According to GGA-PBE, Sc3GaO6 (R3, rhombohedral) (remark: doubtful: it includes the strain energy of another functional's geometry) has an enthalpy of mixing ΔH_mix from the R-3 end members Ga2O3 and Sc2O3 of 11.93 meV atom⁻¹.